Computed values

At the r2SCAN ΔSCF on r2SCAN+rVV10 geometries level, an O atom (in C3H7O; bonded to C, and to 3 Ti of the surface) of reacted iPrOH (split into C3H7O (on Ti) and H (on Ti)) on bare Ti(0001) (coverage 0.84 per nm²) (remark: its lab check passed, but had no case like this; other products may be lower) shows a binding energy of the O 1s photoemission line (zero at the Fermi level, calibrated using one measured line) of 532.22 eV.
At the HSE06 level, the complex formed by a S dopant on an As site and interstitial H in zinc-blende AsGa in F-43m, no. 216 (charge +1, spin 1/2, about C3v symmetry, nucleus: Ga with 4 As at 2.44 to 2.45 Å, 6.78 Å from the atom with the most spin, mean of 3 alike) (remark: this charge is never the stable one; the isotropic part lacks core polarization) shows a ⁶⁹Ga isotropic hyperfine coupling of 41.7 MHz and a b(⁶⁹Ga) (axial hf term, A∥ = a + 2b) of 3.82 MHz.
At the r2SCAN+rVV10 level, a surface O atom (bonded to Si, and to V of the adsorbate; 0.1 Å above the adsorbate-free surface's top heavy atom) beside the adsorbed product of the step O-H* + VOCl3 → O-VCl3(OH)* on hydroxylated α-cristobalite SiO2(101) (single silanols, 4.9 OH/nm²) (adsorbed at an areal density of 0.61/nm²) (remark: the product may have lower forms) shows a length of the O–Si bond of 1.64 Å and a bond length between surface O and adsorbate V of 1.73 Å.
At the DD-PBE0 on HSE06 geometries level, a Tc dopant on a Ga site in GaInO4Zn in P2/m, no. 10 (Ga and Zn ordered in rows, charge +1, spin 3/2, about Cs symmetry, nucleus: In with 6 O at 2.15 to 2.32 Å, 3.72 Å from the atom with the most spin) shows a CQ(¹¹⁵In) of 234 MHz and a spin density integrated over the atom's Voronoi cell of 0.004 electrons.